Calculated properties

r2SCAN+rVV10 run on atomic O adsorbed on hydroxylated α-Al2O3(0001), with 5.1 terminal OH and 5.1 bridging OH per nm², coverage 0.73 per nm² (remark: a bond of the surface opens) finished: shortest interfacial O-Al bond, adsorbate O to substrate Al = 1.87 Å, minimum O_ads–O_surf bond length = 1.49 Å